Computed values

crystal & space group & system & functional & remark & result & lab value \\
\hline
Mg$_3$Rh$_4$Zr & P4/mmm & - & r2SCAN+rVV10 & - & density of states within about 0.2 eV of the Fermi level 0.352 states/eV per atom & - \\
Pt5Al & P4/mmm & - & r²SCAN & - & resistivity from phonons at 300 K (in the basal plane) 14.40 μΩ cm; resistivity from phonons at 300 K (along c) 26.64 μΩ cm; electron-phonon coupling constant λ 0.621; electrons' mean free path at 300 K 5.642 nm & - \\
ClHgI$_2$ & P1 & - & r2SCAN+D3(BJ) & - & volume 36.8 Å³/atom & - \\
Li$_2$S$_2$Sr & P$\bar{3}$m1 & lattice fixed to that of Li$_2$SrSe$_2$ & HSE & - & computed smallest direct gap 4.275 eV & - \\
ordered MgS$_{0.5}$Se$_{0.5}$ & I$\bar{4}$2d & -2% biaxial strain parallel to (001) & r²SCAN & - & lattice constant a 5.682 Å; lattice constant c 11.88 Å; density 2.765 g/cm³; mean distance to the nearest neighbour 2.473 Å; shortest distance from Mg to its first shell of neighbours 2.447 Å; longest distance from Mg to its first shell of neighbours 2.551 Å & - \\
Pd$_8$Zn & I4/mmm & - & PET-MAD-S 1.6 (machine-learned potential) & without LO-TO splitting & highest zone-center phonon 202 cm-1 & - \\
ordered BaGa$_{0.5}$Al$_{0.5}$ & R3m & +1.5% biaxial strain parallel to (0001) & HSE & - & volume 42.0 Å³/atom & - \\
Ti3Mo2 & R-3m & - & LDA (VWN) & - & density of states within about 0.2 eV of the Fermi level 1.300 states/eV per atom & - \\
AlGa$_5$N$_6$ & Cmmm & +2% biaxial strain parallel to (001) & MS-B86bl & - & volume 9.6 Å³/atom & - \\
As$_3$CdGeIn$_2$Sb & Cm & uniaxial strain ε = +1.5% along [010] & r²SCAN & doubtful: differences from other cells or methods may come from unequal k-meshes, smearings or other settings; without LO-TO splitting & highest zone-center phonon 249 cm-1 & - \\
Cu$_3$Ir$_2$Pt & P$\bar{6}$m2 & (0001) plane strained biaxially by +2.25%, remaining dimensions unchanged & r2SCAN-L & - & density of states within about 0.2 eV of the Fermi level 1.226 states/eV per atom; energy relative to the unstrained cell 21.11 meV/atom; mean in-plane stress, positive in tension 10.71 GPa & - \\
In4PAsSb2 & R3m & - & r²SCAN & metallic, and in good metals electrons carry most of the heat; the lattice part leaves out scattering by electrons, so may be too high & lowest optical phonon at the zone centre (negative if imaginary) 29.90 cm⁻¹; mean lattice thermal conductivity at 300 K 9.975 W/(m K); lattice thermal conductivity across the c axis at 300 K 10.94 W/(m K); mean lattice thermal conductivity at 300 K with a single isotope of each element 10.01 W/(m K) & - \\
CaGa$_2$MgPd$_2$ & P$\bar{3}$m1 & - & GAM & doubtful: it relaxed to a cell whose proportions differ from the given one's by over 8% & lowest optical phonon at the zone centre (negative if imaginary) 54.13 cm⁻¹ & - \\
Ge$_2$Ru$_6$SnZr$_3$ & Immm & - & PET-OMat-S (machine-learned potential) & - & bulk modulus 198 GPa & - \\
MgAs2 & I4122 & - & PET-OMAD-S (machine-learned potential) & - & elastic constant C44 20.87 GPa; Poisson's ratio (Hill average) 0.328 & - \\
Ca$_2$HfN$_4$V & P2/m & - & GGA-PBEsol & - & volume 11.6 Å³/atom & - \\
Mn$_2$B (dimanganese boride) & I4/mcm & lattice fixed to that of Co$_2$B & MS1 & - & computed band gap 0.00 eV & unstrained Mn2B (phase not stated): band gap = 0 eV (a metal, no gap) \\
ordered GaAlTe$_{1.5}$Se$_{1.5}$ & Cm & - & r2SCAN+rVV10 & - & volume 26.0 Å³/atom & - \\
AgBPt$_2$ & P$\bar{3}$m1 & - & HSE12s & doubtful: it relaxed to a cell whose proportions differ from the given one's by over 8% & density of states within about 0.2 eV of the Fermi level 0.224 states/eV per atom; mean Fermi velocity 7.766 10⁵ m/s & - \\
mitrofanovite Pt$_3$Te$_4$ & R$\bar{3}$m & - & PET-OMat-S (machine-learned potential) & doubtful: it includes the strain energy of another functional's geometry & formation energy -0.23 eV/atom & - \\
SnSc4Se7 & P-3m1 & - & rVV10 & without LO-TO splitting & highest zone-center phonon 270 cm-1 & - \\
AgNaSe & P6$_3$/mmc & - & LDA & without LO-TO splitting & highest zone-center phonon 201 cm-1 & - \\
Ga$_2$OTi$_6$ & Fm$\bar{3}$m & - & LDA & - & shear modulus (Hill average) 58.37 GPa; Young's modulus (Hill average) 156.1 GPa; elastic constant C11 195.1 GPa; elastic constant C12 142.1 GPa; elastic constant C44 98.23 GPa; Poisson's ratio (Hill average) 0.337 & - \\
TlScCdF6 & P312 & - & r²SCAN & - & computed smallest direct gap 4.856 eV & - \\